Q: What does AM05 give for Ga3Al11ZnP6As9 (space group Cm)?
A: The computed largest gap near EF is 1.442 eV and the computed highest occupied to lowest unoccupied eigenvalue gap is 0.000 eV.

Task: estimate the HSE06 result for a neutral Hg-on-As antisite (HgAs) in Hg2SnGeAs4 (space group I-4) (pure-element reservoirs, 32-atom supercell) (remark: doubtful: it includes the strain energy of another functional's geometry).
Answer: formation energy 1.2 eV

Q: What does SevenNet-l3i5 (machine-learned potential) give for Co2Cu5Al (space group R-3m)?
A: The Hill-averaged shear modulus GH is 54.36 GPa, the VRH Young's modulus is 148.7 GPa, the elastic stiffness coefficient c11 is 277.2 GPa, the elastic stiffness coefficient c12 is 150.5 GPa, the elastic stiffness coefficient c13 is 123.2 GPa and the elastic stiffness coefficient c33 is 334.1 GPa.

Q: What does PBEsol give for GaAl2In3P3Sb3 (space group Pmm2)?
A: The E_form is -0.2 eV atom⁻¹.

Task: estimate the MACE-MPA-0+D3(BJ) (machine-learned potential) result for the (100) La2FeAlO6 surface (space group I4/m) (8.1-Å-thick slab) (remark: not the ground state).
Answer: surface energy per unit area 1.3 J/m²

Q: What does AM05 give for a Lu atom occupying a Sr lattice site (LuSr) in Ruddlesden-Popper strontium orthotitanate (space group I4/mmm) (substituted fraction x = 1/10) (remark: doubtful)?
A: The net spin magnetization integrated over the cell is 0.095 μ_B and the largest local spin magnetic moment μ_spin is 0.018 μ_B.

Task: estimate the r2SCAN result for the (010) Cr4Ni surface (space group Fmmm) (5.8-Å-thick slab) (remark: doubtful).
Answer: spin polarization near the Fermi level 5.59 % and largest local spin magnetic moment μ_spin 2.966 μ_B

Q: What does PBEsol give for WFePt2 (space group P4/mmm)?
A: The elastic stiffness coefficient c12 is 80.16 GPa, the elastic stiffness coefficient c13 is 184.3 GPa, the elastic stiffness coefficient c33 is 405.8 GPa, the elastic stiffness coefficient c44 is 155.8 GPa, the largest local spin magnetic moment μ_spin is 2.967 μ_B and the νH is 0.275.